According to GGA-PBEsol, Ta₂Pd₄Au₃ (C2/m) (remark: without LO-TO splitting) has a highest phonon wavenumber at q = 0 (without LO–TO splitting) of 201 cm^-1.

In the lab, GaP0.5As0.5 (alloy, F-43m) shows a smallest direct gap of 2.04 eV (polycrystal, 1e+17 carriers per cm³, 300 K, electroreflectance). According to HSE, the (110) Ga₂PAs surface (Pca2₁) (9.6 Å thick film) has a computed minimum direct band gap of 1.166 eV.

According to GGA-PBEsol, the (001) Sr₄RhPt surface (C2/c) (8.3 Å thick film) has a density of electronic states g(E) within roughly 0.2 eV on either side of the Fermi level of 0.545 states/eV per atom.

At the r2SCAN+SOC level, the (110) V₂Pt₃ surface (I4/mmm) (5.7 Å thick film) shows a density of electronic states g(E) within roughly 0.2 eV on either side of the Fermi level of 1.117 states/eV per atom.

According to SevenNet-0 (machine-learned potential), a neutral Ag vacancy (site 7 of 7) in Ag14GaGe (Amm2) (32-atom cell, from the pure elements) has an energy of formation of 0.5 eV.

Experimentally, bulk TiCo (Pm-3m) has a band gap of 0 eV (a metal, no gap). At the HSE12 level, the (001) TiCo surface (Cmcm) (7.9 Å thick film) shows a computed band-gap energy of 0.0 eV.

At the r²SCAN level, a gold dopant on a cobalt site (next to 9 Co, 1 Fe and 2 Ni) in FeCo₇Ni₂ (P1̄) (1 of 21 replaced) shows an energy of substitution of 0.8 eV.

At the HSE level, the (110) Tl₂TeCl₂Br₄ surface (C2/m) (11.9 Å thick film) shows a surface formation energy of 0.0 J/m².

According to HSE, the (101̄0) La₆RuSn₂ surface (P6̄2m) (14.5 Å thick film) has a computed band-gap energy of 0.0 eV.

According to MACE-MPA-0 (machine-learned potential), Ta₃NbRu₂ (Amm2) has an isotropic shear modulus μ (Hill approximation) of 73.96 GPa, a modulus of elasticity (Hill average) of 202.9 GPa, a max. Γ phonon freq. (computed cell) of 223.0 cm^-1, a ΔE_mix vs. I4/mmm Ta₂Ru and I4/mmm Nb₂Ru of -5.596 meV/atom, a polycrystalline Poisson's ratio ν (Hill average) of 0.372 and a polycrystalline longitudinal sound velocity of 5.093 km/s.

According to r²SCAN, InGaAsSb (P222₁) has a lattice parameter along the a axis of 6.117 Å, a unit cell dimension b of 6.159 Å and a c lattice constant of 6.095 Å.

According to r²SCAN, neutral antisite gallium on the zirconium sublattice (site 1 of 2) in Zr₄AuGaN₂ (P6̄m2) (32-site supercell) has a density of electronic states g(E) within roughly 0.4 eV on either side of the Fermi level of 0.443 states/eV per atom.